DFT results

| Compound | System | Method | Remark | Result |
|---|---|---|---|---|
| interstitial O near the interface of amorphous HfO2 on monolayer MoS2 | 0.4 Å into the monolayer MoS2 from interface 1, bonded to 3 Hf at charge +1, bonded to 3 Hf at charge -2 | HISS | one site in one model; one charge is only metastable; includes a wider rearrangement of the stack; the defect moves or rebonds away from this site; not converged with the cell's size; its depth differs with its charge; the same calculation in HSE06 missed its lab check | trap level Et(0/-1) measured from EV of the MoS2 monolayer 3.17 eV |
| V_O near the a-Al2O3/1L-MoS2 interface | 2.6 Å into the amorphous Al2O3 from interface 2, at a site bonded to 3 Al | HISS | one site in one model; one charge is only metastable; the same calculation in HSE06 missed its lab check | trap level Et(+1/0) measured from EV of the MoS2 monolayer 2.31 eV |
| interstitial H atom close to the interface of amorphous SiO2 with single-layer MoS2 | 0.4 Å into the monolayer MoS2 from interface 1, bonded to 1 O at charge +1, bonded to 1 S at charge -1 | HISS | one site in one model; a metastable level in HSE06; the same calculation in HSE06 missed its lab check | trap level Et(0/-1) measured from EV of the MoS2 monolayer 1.89 eV |